PET-MAD-S 1.6 (machine-learned potential) gives FeCo2IrAl8 (P4/mmm) (at 4 GPa) a volume of 14.9 Å³ per atom. r2SCAN meta-GGA gives Sn4C9Si3 (P3m1) a formation energy from the elements of 0.93 eV atom⁻¹. DFT (PBEsol) gives AuCoTaLa (Amm2) (in the unit cell of LaHfCoAu) an average nearest-neighbor distance of 2.596 Å and an average distance from the Ta site to its 7 nearest neighbors of 2.869 Å. SevenNet-0 (machine-learned potential) predicts that Sn2ZnCdO6 (R3) has a single-crystal elastic constant C44 of 19.75 GPa, a Poisson's ratio (Voigt–Reuss–Hill average) of 0.382, a v_L (polycrystal) of 5.158 km/s, an aggregate shear-wave velocity V_S of 2.258 km/s and a θ_D from elastic constants of 325.1 K.